Computed values

compound; system; theory; remark; segregation energy from substitutional solution in the RuAl bulk (negative when the solute is bound) [eV]
Ru-substituting Ni at the [001] symmetric tilt Σ5 (210) grain boundary in CsCl-type RuAl; substitutional at the most compressed Ru site, one solute per 1.19 nm²; r²SCAN; not checked against measurements; 0.12
Al substituting for Ru at the coincidence interface of RuAl(110) with Si-terminated 3C-SiC(111); Ru-site antisite 3.2 Å from the interface, one per 1.64 nm², 13:20 cell match, 16.1° rotation, SiC strain 0.8% and -1.3%; r²SCAN; "not checked against measurements; an idealized interface, with no sites tried inside the SiC; the host has moments that may be an artifact"; -0.08
W replacing Al at the coincidence interface of RuAl(110) with O-terminated α-quartz SiO2(0001); on the most open Al position, 1 solute per 1.26 nm², 10:6 surface-cell ratio, 0° in-plane rotation, SiO2 under 1.1% and -1% strain; r²SCAN; "not checked against measurements; an idealized interface, with no sites tried inside the SiO2; the partner has distorted; may not be fully relaxed; the host has moments that may be an artifact; the interface was relaxed in a higher electronic state"; 0.90